Within PET-OMat-S (machine-learned potential), Ga2In5As2Sb5 in R3m is found to have a wavenumber of the lowest-lying optical phonon at the Brillouin zone centre (negative if imaginary) of 20.49 cm^-1. Within HSE06, Cs2U2O7 in C2/m (+0.75% biaxial strain in the (001) plane) is found to have a computed E_g of 3.54 eV. Within HSE06, Hg2Cd4S3Se3 in P3m1 is found to have an a-axis length of 4.266 angstrom, a unit-cell edge length c of 20.89 angstrom, a density ρ of 5.974 g/cc, an average nearest-neighbour interatomic distance of 2.588 angstrom, a minimum first-shell coordination distance d_min of S of 2.551 angstrom and a largest S–ligand distance in the first coordination shell of 2.591 angstrom. Si9C7 in P3m1 was studied in HSE06, where its computed E_g equals 0.00 eV. ordered BaS0.25Se0.75 in R-3m was studied in MS-PBEl, where its hole eff. mass (directional harmonic avg.) equals 0.597 m_0. Within PBEsol, MnAu4In3 in I4/mmm is found to have a total magnetic moment per atom of 0.50 μB per atom. FeAlGe (iron aluminum germanide) in P42/mmc was studied in SevenNet-0 (machine-learned potential), where its mean atomic volume equals 14.6 Å^3/atom. intermetallic Fe5Al3 in Cmmm (-0.75% uniaxial strain along [001]) was studied in HSE06 (remark: doubtful: the cells may be in different spin or electronic states, so their differences needn't come from the stated change), where its total magnetic moment per atom equals 1.50 μB per atom.